First-principles data

Within r²SCAN with HSE06 band edges, the Ru$_{\mathrm{Al}}$ defect in zinc-blende aluminum arsenide (remark: such peaks were too low in GaN) is found to have an emission peak energy for radiative electron capture in charge state +1 of 0.84 eV. A surface Mo atom (bonded to H and 10 Mo, and to O of the adsorbate; 0.1 Å above the adsorbate-free surface's top heavy atom) beside reacted H2O (split into OH (on Mo) and H (on Mo)) on clean Mo(110) surface (adsorption density 0.89 nm⁻²) was studied in PBEsol ΔSCF on r²SCAN+rVV10 geometries (remark: other products may be lower), where its binding energy E$_b$ of the molybdenum 3d5/2 level with respect to the Fermi energy after calibration to one experimental line equals 227.89 eV and its Mo 3d5/2 core-level shift with respect to the substrate line equals -0.01 eV. Within LAK on r²SCAN geometries, an O atom (bonded to 1 In, 1 Ga and 1 Zn; to 2 In, 1 Ga and 1 Zn without the defect; 2.92 Å from the defect) at interstitial H (charge -1; as a hydroxyl; nearest metals Zn at 2.3 Å, Ga at 2.4 Å, Ga at 2.4 Å, In at 2.8 Å and In at 2.9 Å) in amorphous oxide with a metal composition of In:Ga:Zn = 2:2:1 (remark: such values missed their lab check; a learned potential made the glass; it may ionize in a larger cell; metals trap two of the electrons, and in HSE06 such forms are almost never as stable as charge +1) is found to have a ¹⁷O C_Q of 4.82 MHz. The reaction Hf-O + H2O → Hf-OH + H-O of one molecule with one Hf-O bond in HfO$_2$ with an amorphous structure (with the unreacted molecule adjacent to a single typical 2.48 Å bond, target Hf 7-fold coordinated by O, leaving O 3-fold by Hf at 96° and 138° to the bond) was studied in r²SCAN+rVV10 (remark: a learned potential made the glass; other bonds change too), where its Bader charge on Hf at the site of attack equals 2.60 e, its net atomic charge of the leaving O from Bader analysis equals -1.35 e, its q$_{Bader}$(O of the molecule) equals -1.34 e and its Bader charge q(H) of the transferred atom equals 0.65 e.